PBEsol ΔSCF on r2SCAN+rVV10 geometries run on fluorine-terminated m-HfO2(001) with a bridging F density of 7.6 nm⁻², F atom (bonded to 3 Hf of the surface) of reacted F2 (split into 2 × F (on Hf)), 0.95 nm⁻² coverage (remark: its lab check passed, but had no case like this; one of several forms of this termination; the surface is metastable, as it has a lower form; other products may be lower) finished: core-level F 1s binding energy (from the vacuum level of the adsorbate-free surface, calibrated to one measured line) = 691.42 eV